| Crystal | Case | Method | Remark | Electron affinity E(optimized neutral) − E(optimized anion) [eV] | Anion vertical electron detachment energy (VEDE) [eV] |
|---|---|---|---|---|---|
| gaseous SnH3Me | name: trihydrido(methyl)tin | B2GP-PLYP-D3(BJ)//ωB97X-D3(BJ) | not checked against measurements; the ion is at best metastable | -0.69 | 0.82 |
| gaseous SiHCl2Br | name: bromodichlorosilane | ωB97M-V//ωB97X-D3(BJ) | not checked against measurements | 0.64 | 2.67 |
| gaseous MoF2(OH) | name: difluoro(hydroxo)molybdenum | ωB97M-V//ωB97X-D3(BJ) | not checked against measurements; a ground state's spin is unsure | 0.97 | 1.07 |
| gaseous SiFBr3 | name: tribromofluorosilane | ωB97M-V//ωB97X-D3(BJ) | not checked against measurements | 1.06 | 2.85 |